When WNi2Co (Ama2) is calculated with MACE-MPA-0 (machine-learned potential), the volume is 11.8 Å³/atom. We ran PET-OMat-S (machine-learned potential) on Au6Cu (I4/mmm) (remark: doubtful: the cells may differ in a second way, such as a distortion that only some of them made, so their differences needn't come from the stated change) and found that its volume is 17.1 Å³/atom.